Computed values

Q: What does HSE06, with r2SCAN's spin-orbit correction give for MoRb2S4 [Pnma]?
A: The calculated energy gap of the cell's light-absorbing material is 2.29 eV.

Q: What does DFT (r2SCAN) give for Mo7Ta [Immm]?
A: The net magnetization is 0.00 μB per atom.